According to LAK on r²SCAN geometries, an O atom (bonded to 1 Ga and 2 Zn; to 2 Ga and 2 Zn without the defect; 2.74 Å from the defect) at an O vacancy holding two H (charge +2; as one H on metal and a hydroxyl; the missing O was bonded to 1 In, 1 Ga and 1 Zn; nearest metals Ga at 1.8 Å, In at 2.1 Å, Zn at 2.6 Å, Ga at 3.1 Å and Zn at 3.8 Å) in amorphous InGaZnO4 of low density (4.75 g/cm³) (remark: such values missed their lab check; a learned potential made the glass) has a ¹⁷O QCC (C_Q) of 3.70 MHz.

According to DD-RSH-CAM, the point defect W_i in macedonite (PbTiO3) (remark: a lower state may be missing; an unsure finite-size correction; the guest may have taken a host atom's site; this method missed its lab check on levels) has a free-to-bound emission linewidth at room temperature (electron capture in charge state +6) of 0.59 eV.

According to r²SCAN+rVV10, the reaction GeH2(g) → GeH2* (addition to dangling bonds; the Ge atom bridges the two sites) at neighbouring atoms of two dimers in one row (bare Si and bare Si) on unpassivated, adsorbate-free Si(001) surface, 2×1 (2.36 nm² cell) (remark: this method missed its lab check on barriers; a barrierless path may exist; a lower path may exist; a state with two lone dangling bonds may have a lower, spin-polarized form) has an E_a from the adsorbed state of 1.01 eV, a transition state energy with respect to the isolated reactants of -2.10 eV and a reverse barrier of 1.02 eV.

At the r2SCAN meta-GGA level, an unsupported Ø 0.46 nm nanowire with [0001] axial orientation, made of Os [P6_3/mmc, #194] (5 atoms per repeat, 300 K, current along the wire) (remark: not checked against measurements; the relaxation wasn't fully converged; magnetic here, unlike the bulk, perhaps spuriously; functionals differ widely on its moments; a lower magnetic state may have been missed) shows a ballistic conductance G_b of 3.99 G₀, an area-specific ballistic conductance G_bal/A of 1.90 ×10¹⁵ S/m², a per-area ballistic conductance ratio (G/A)/(G/A)_bulk of 1.32, an electrical conductivity normalized to the bulk value for the same constant relaxation time of 0.976 and a relative contribution of the majority spin channel to the total ballistic conductance of 62 %.

At the scalar-relativistic LDA level, the isolated neutral Rb–Pd diatomic system (lowest electronic state found, classical scattering by the repulsive part of the potential, by centre-of-mass energy) (remark: not checked against measurements) shows a σ_m at 100 eV of 4.60 Å², a σ_m at 300 eV of 3.01 Å², a σ_m at 1000 eV of 1.71 Å² and a σ_m at 3000 eV of 0.895 Å².

According to PBE0-D3(BJ)//ωB97X-D3(BJ), vapor-phase GeH(SiH3) splitting into neutral GeH and SiH3 fragments (remark: not checked against measurements) has a bond strength (BDE, 0 K) of 2.41 eV.

At the HSE06 hybrid DFT level, a Ti vacancy in a stack of orthorhombic Hf0.5Zr0.5O2 between TiN(111) electrodes (in the electrode's outer plane at interface 1, at a site bonded to 3 N + 1 O + 1 Zr, 6.3×10¹³ per cm²) (remark: one site in one model; the defect moves or rebonds away from this site; includes another atom's leaving its site; includes a wider rearrangement of the stack; another form of the defect shifts it differently; the oxide holds a little charge at the Fermi level; run without spin; only its sign was checked against measurements) shows an electron Schottky barrier shift (positive if the effective work function rises) of 0.30 eV.

According to PBEsol ΔSCF on r²SCAN+rVV10 geometries, a surface Si atom (bonded to 4 Ni and Si, and to C of the adsorbate; 0.2 Å above the adsorbate-free surface's top heavy atom) beside reacted AlMe2Cl (split into CH3AlCl (on Ni and Si) and CH3 (on Si)) on clean (010) face of orthorhombic NiSi (Pnma, shortest axis b) (coverage 0.89 per nm²) (remark: its lab check passed, but had no case like this; the thin slab distorts; the surface is metastable, as it has a lower form; other products may be lower) has a Si 2p3/2 binding energy (referenced to the Fermi level, calibrated to one measured line) of 99.44 eV and a silicon 2p3/2 core-electron binding energy shift (ΔCEBE) from the same level in the substrate of -0.33 eV.